Computed values

Crystal	Space group	Case	Method	Remark	Result
corundum (Al₂O₃)	-	Ga_Al–Hᵢ pair, net spin 0 μB at charge +1 and 1 μB at charge 0, in a metastable form at charge +1	DD-r2SCAN	one charge is never the lowest (negative U); one vibration describes it poorly; such values missed their lab check	Huang Rhys factor (charge +1, from the geometry of charge 0) 29; effective phonon energy (charge +1, along the +1/0 configuration coordinate) 171 meV; effective phonon energy (charge 0, along the +1/0 configuration coordinate) 72 meV
zinc blende ZnSe	-	As_Se defect, net spin 0 μB at charge +1 and 1 μB at charge 0	HISS	a lower electronic state was found; one vibration describes it poorly; such values missed their lab check	Huang Rhys factor (charge +1, from the geometry of charge 0) 33; effective phonon energy (charge +1, along the +1/0 configuration coordinate) 20 meV; Huang Rhys factor (charge 0, from the geometry of charge +1) 130; effective phonon energy (charge 0, along the +1/0 configuration coordinate) 19 meV
ZB GaAs	-	O_As–Hᵢ pair, net spin 1 μB at charge +1 and 0 μB at charge 0, in a metastable form at charge 0	r²SCAN	one charge is never the lowest (negative U); it has rearranged away from the named sites; one vibration describes it poorly; from an extrapolated curve; such values missed their lab check	Huang Rhys factor (charge +1, from the geometry of charge 0) 57
wurtzite ZnO	-	P_O defect, net spin 0 μB at charge +1 and 1 μB at charge 0	DD-r2SCAN	one charge is never the lowest (negative U); a lower electronic state was found; one vibration describes it poorly; such values missed their lab check	Huang Rhys factor (charge +1, from the geometry of charge 0) 27; effective phonon energy (charge +1, along the +1/0 configuration coordinate) 42 meV; effective phonon energy (charge 0, along the +1/0 configuration coordinate) 34 meV
α-quartz GeO2	P3121	vacancy of Ge, net spin 1 μB at charge -3 and 0 μB at charge -4	HSE06	one charge is never the lowest (negative U); an unsure charge correction; one vibration describes it poorly; from an extrapolated curve; such values missed their lab check	Huang Rhys factor (charge -3, from the geometry of charge -4) 140
hexagonal La2O3	P-3m1	vanadium (V, which isn't a vacancy) on La's site, net spin 2 μB at charge 0 and 3 μB at charge -1	HISS	one vibration describes it poorly; such values missed their lab check	Huang Rhys factor (charge 0, from the geometry of charge -1) 46; effective phonon energy (charge 0, along the 0/-1 configuration coordinate) 52 meV; effective phonon energy (charge -1, along the 0/-1 configuration coordinate) 19 meV
HfZrO₄	No. 7	Nᵢ defect, net spin 0 μB at charge +1 and 1 μB at charge 0	DD-r2SCAN	a lower electronic state was found; one vibration describes it poorly; such values missed their lab check	Huang Rhys factor (charge +1, from the geometry of charge 0) 27; effective phonon energy (charge +1, along the +1/0 configuration coordinate) 63 meV; effective phonon energy (charge 0, along the +1/0 configuration coordinate) 35 meV
wurtzite GaN	P63mc	Li on Ga's site next to interstitial F, net spin 0 μB at charge -1 and 1 μB at charge -2	r²SCAN	a lower electronic state was found; one vibration describes it poorly; such values missed their lab check	Huang Rhys factor (charge -1, from the geometry of charge -2) 48; effective phonon energy (charge -1, along the -1/-2 configuration coordinate) 25 meV; effective phonon energy (charge -2, along the -1/-2 configuration coordinate) 36 meV